monoclinic ZrO2 (P21/c), Ge on Zr's site next to Si on Zr's site, charge -1, spin 1/2, about C1 symmetry, nucleus: Zr with 7 O at 2.05 to 2.27 Å, 3.64 Å from the atom with the most spin by PBEsol on HSE06 geometries (remark: this charge is never the stable one; the isotropic part is numerically unsure by about 3 MHz; the isotropic part lacks core polarization) → isotropic component of the ⁹¹Zr hyperfine tensor -4.64 MHz
amorphous Nb2O5 network, one H2O molecule, at one cell's lowest site, centred 2.34 Å from the nearest atom of the undisturbed glass, closest contact H to O 1.72 Å by PBE0-D3(BJ) on r2SCAN+rVV10 geometries (remark: not checked against measurements; a learned potential made the glass; for the intact gas, which may also react with the glass) → dissolution energy (referenced to the free gas, negative if favorable) -1.25 eV
gaseous 1,3,5-C6H3F3, name: 1,3,5-trifluorobenzene by G0W0@ωB97X-D3(BJ)//ωB97X-D3(BJ) (remark: not checked against measurements) → vertical ionization energy from occupied level 12 (counted from the HOMO, degenerate levels as one) 21.4 eV, vertical ionization energy from occupied level 13 (counted from the HOMO, degenerate levels as one) 24.7 eV, vertical ionization energy from occupied level 14 (counted from the HOMO, degenerate levels as one) 27.7 eV, vertical ionization energy from occupied level 15 (counted from the HOMO, degenerate levels as one) 38.5 eV
Si0.5Ge0.5(100), with OH on each dimer's Si and H on its Ge, on alternate sides of the row, gain peak (mostly the antisymmetric N-C stretch of CH3 bonded to N) in the infrared difference spectrum (after less before, reacting groups only, field normal to the surface, 20 cm-1 line width) of the step O-H* + Hf(NMe2)4 → O-Hf(NMe2)3* + HNMe2, 1.2 nm² cell by r2SCAN+rVV10 (remark: not checked against measurements; one random arrangement of the alloy; the product may have lower forms) → per-cell gain in infrared absorption intensity, given as that of one equally tall line 37 km/mol
tetragonal (P4mm) PbZr0.5Ti0.5O3(001) sandwiched between short-circuited Ni(001) electrodes, 16 cation planes thick, ending in (Zr,Ti)O2 below and PbO above, ordered alloy, fcc Ni strained to fit the film, single domain, at the top electrode by LDA on r2SCAN+rVV10 geometries (remark: the same calculation in r2SCAN+rVV10 missed its lab check; an interface reacted; carriers spilled into the film in r2SCAN+rVV10, so barriers and fields reflect a pinned band edge, not the interface; includes any change in the interface's bonding) → change in electron Schottky barrier height on polarization reversal (P away from minus toward the electrode) 0.12 eV
amorphous InZnO_x (In/Zn = 1/1), In atom (bonded to 6 O at 2.14 to 2.29 Å), defect-free, quenched sample 6 by r²SCAN (remark: such values missed their lab check, which had only other elements; a learned potential made the glass) → ¹¹⁵In C_Q -77 MHz, electric-field-gradient (EFG) asymmetry η 0.26
h-BN (P6_3/mmc), Si on the B site adjacent to Mg on the B site, at the measured lattice, charge +1, spin 1/2, about C1 symmetry, nucleus: N with 3 B at 1.43 to 1.45 Å, 2.39 Å from the atom with the most spin by PBEsol on HSE06 geometries → isotropic hyperfine parameter A_iso of ¹⁴N 6.96 MHz, axial part b of the ¹⁴N hyperfine interaction (A∥ = a_iso + 2b) 2.71 MHz, CQ(¹⁴N) 0.33 MHz, Voronoi atomic spin population ρ 0.045 electrons
unsupported 6-cation-layer (111) slab cleaved from ferroelectric o-ZrO2 (Pca21), polar axis c, with 1 × (OH⁻ added on the positive face and H⁺ added on the negative face), doped with 2 Gd for Zr and 1 O vacancy per 46 Å² cell, dopants in the outermost cation layer at the polarization's negative face by r2SCAN+rVV10 (remark: not checked against measurements; includes a lasting rearrangement of the host; sensitive to the arrangement of H) → ΔE_vac(doped) − ΔE_vac(undoped) with ΔE_vac taken as positive minus negative polar face 0.73 eV
amorphous GaZnO_x (Ga/Zn = 5/1), Ga atom (bonded to 4 O; 3.95 Å from the defect) at an O vacancy (charge 0; the missing O was bonded to 1 Ga and 2 Zn; nearest metals Ga at 1.5 Å, Zn at 1.6 Å, Zn at 2.5 Å, Ga at 3.2 Å and Ga at 3.5 Å) by HSE06 on r2SCAN geometries (remark: such values missed their lab check; a learned potential made the glass; the sign means little, as η is near 1) → ⁷¹Ga C_Q 13.3 MHz
arsenic-doped R3m InGaZnO4 with a dopant concentration of 1.4×10²¹ cm⁻³ (11.1% of the indium sites), crystal with Ga and Zn in separate layers, periodic array of neutral dopants, at the undoped r2SCAN lattice, site symmetry m, no spin-orbit coupling by TASK on r2SCAN geometries (remark: not checked against measurements; another form is close in energy, and other methods may prefer it) → calculated average energy of the dopant-induced band in the gap above Ev 0.89 eV, calculated lower edge of the impurity band (IB) in the bandgap relative to EV 0.72 eV, calculated energy above the VBM of the top of the impurity band in the bandgap 0.93 eV, electron occupancy of the impurity band in the bandgap 100 %, fraction of the in-gap impurity band localized on As 24 %, combined contribution of the sites adjacent to the As dopant to the in-gap defect band 62 %
amorphous In-Ga-Zn oxide (In:Ga:Zn = 4:2:3), O atom (bonded to 1 Ga and 3 Zn; 2.64 Å from the defect) at an O vacancy with one H 3.7 Å away (charge -1; as H on metal; the missing O was bonded to 1 In, 1 Ga and 2 Zn; the metals nearest to the vacant site are Zn at 1.6 Å, In at 2.0 Å, In at 2.2 Å, Zn at 2.3 Å and Ga at 3.0 Å) by r²SCAN (remark: such values missed their lab check; a learned potential made the glass; it may ionize in a larger cell; metals trap two of the electrons, and in HSE06 such forms are almost never as stable as charge +1) → C_Q(¹⁷O) 3.84 MHz, electric-field-gradient (EFG) asymmetry η 0.36
one C atom on free-standing pristine graphene by rev-vdW-DF2 on r2SCAN+rVV10 geometries (remark: r2SCAN+rVV10 missed the one such barrier measured; bonds of the sheet break open; the atom probably desorbs more easily than it passes; changing places with one of the sheet's atoms may be far easier; changing places with one of the sheet's atoms is probably far easier; partly strain, at r2SCAN+rVV10's lattice constant) → sheet-crossing barrier Eb referenced to the landing site 2.59 eV
Sn-substituted ZrO2 with the tetragonal P42/nmc structure and an Sn cation fraction of 6.25%, clamped to the polar phase's (111) plane at 0% biaxial strain, in its own lowest orientation, one quasi-random Zr30Sn2O64 cell by r2SCAN+rVV10 → average Bader charge of Sn 2.58 e, average Bader charge of Zr 2.70 e, average Bader charge of O -1.34 e
wurtzite AlN (P6_3mc), Al monovacancy adjacent to Zr on the Al site, charge 0, spin 1, about Cs symmetry, nucleus: Al with 4 N at 1.87 to 1.89 Å, 1.89 Å from the atom with the most spin, mean of 2 alike by DD-PBE0 on HSE06 geometries (remark: the isotropic part lacks core polarization) → ²⁷Al Fermi contact coupling A_iso -12.8 MHz, ²⁷Al anisotropic hyperfine constant b (A∥ = a + 2b) 0.65 MHz
Sc substituting for one Al atom at a depth of 5.7 Å in Al-terminated NiAl(100) by RPBE on rescaled rev-vdW-DF2 geometries (remark: the same calculation in rev-vdW-DF2 missed its lab check on pure metals; the clean slab may be magnetic) → formation energy of substitutional Sc on the Al site (referenced to the elemental solids) 0.60 eV
zinc-blende ZnS, Cr on the Zn site, net spin 4 μB at charge 0 and 5 μB at charge -1 by HSE06 + one-dimensional multiphonon theory (remark: other routes probably dominate; such values missed their lab check badly, and real capture can be far faster) → direct nonradiative multiphonon electron capture cross section at T = 300 K, initial charge state 0 8.4e-20 cm², direct nonradiative multiphonon electron capture cross section at T = 150 K, initial charge state 0 1.7e-20 cm², direct nonradiative multiphonon electron capture cross section at T = 450 K, initial charge state 0 2.1e-19 cm², direct multiphonon electron capture coefficient at 300 K for the defect in charge state 0 2.2e-12 cm³/s, apparent activation energy for thermally activated electron capture, from σn(T) near 300 K, capture at charge 0 0.06 eV